First-principles data

[HSE06] CaSr4B3N6 (space group Im-3m, No. 229): electronic DOS in a window of about ±0.4 eV centered on the Fermi energy = 0.332 states/eV per atom
[MACE-MPA-0 (machine-learned potential)] Y8SbTe4Se3 (space group R-3m, No. 166), neutral V_Se center, 32-atom supercell, referenced to the pure elements: E_form = 4.0 eV
[WC] YOs2Si2 (space group I4/mmm): electronic DOS in a window of about ±0.4 eV centered on the Fermi energy = 0.547 states/eV per atom
[r²SCAN] Au6Pd2Cr (space group C2/m, No. 12), (001) surface plane, 6.1 Å thick (remark: not the ground state): mean distance to the closest neighbouring atom = 2.798 angstrom, film thickness t from the outermost nuclear positions = 4.038 angstrom, smallest interatomic separation = 2.763 angstrom